1. TaAgS3 (R3c, no. 161): GGA-PBEsol density 6.530 g/cm³, mean distance to the nearest neighbour 2.352 Å, lattice constant a 6.343 Å, lattice constant c 16.86 Å, mean distance from the Ta site to its 6 nearest neighbours 2.453 Å; vs observed: TaAgS3 (phase not stated): density = 6.82 g/cm³ (orthorhombic, layered)
2. TaTiC2 (R3m, no. 160), ε_biax = -1% in the (0001) plane: GGA-PBE density of states within about 0.2 eV of the Fermi level 0.361 states/eV per atom, mean Fermi velocity 4.860 10⁵ m/s, energy relative to the unstrained cell 2.708 meV/atom, mean in-plane stress, positive in tension -3.159 GPa